beta-Mn2V2O7 was studied in DFT (r2SCAN), where its distance from manganese to the closest atom in its first coordination shell equals 2.057 Å and its first-shell Mn bond distance (max.) equals 2.194 Å.

AuCuMn2Sb2 (Cm) was studied in DFT (PBE), where its distance from manganese to the closest atom in its first coordination shell equals 2.631 Å and its first-shell Mn bond distance (max.) equals 3.273 Å.

Within DFT (PBEsol), NaLiMn3O6 (C2) is found to have a distance from manganese to the closest atom in its first coordination shell of 1.879 Å and a first-shell Mn bond distance (max.) of 2.163 Å.

brannerite-type MnV2O6 (C2/m) was studied in DFT (PBEsol), where its distance from manganese to the closest atom in its first coordination shell equals 1.980 Å and its first-shell Mn bond distance (max.) equals 2.175 Å.

Within DFT (PBE), CdMnTe2 (Cmmm) ((100)-plane biaxial strain: -2%) (remark: doubtful) is found to have a distance from manganese to the closest atom in its first coordination shell of 2.906 Å, a first-shell Mn bond distance (max.) of 2.987 Å and an ε_⊥ (normal to the (100) plane) of 2.078 %.

Within DFT (PBE), CrMnSi2 (P21) is found to have a distance from manganese to the closest atom in its first coordination shell of 2.284 Å and a first-shell Mn bond distance (max.) of 2.822 Å.